| Formula | Space group | Method | Formation energy [eV per atom] |
|---|---|---|---|
| orthorhombic Ca2Mg3Pd4 | Cmce | r²SCAN | -0.62 |